hcp Zn (P63/mmc) | DFT-PBEsol (remark: not checked against measurements) | λep: 0.410 | transport electron-phonon coupling constant λtr along a: 0.339 | transport electron-phonon coupling constant λtr along c: 0.585 | ωln (log-averaged phonon frequency): 11.0 meV; vs expt.: electron–phonon coupling constant = 0.38 (by McMillan's formula, from Tc and Debye temperature, mu* = 0.1)
Li adatom on a freestanding 2H-WS2 monolayer | r2SCAN+rVV10 (remark: depends on the cell's size; not checked against measurements) | binding energy of the free neutral atom to the sheet (positive if bound): 1.57 eV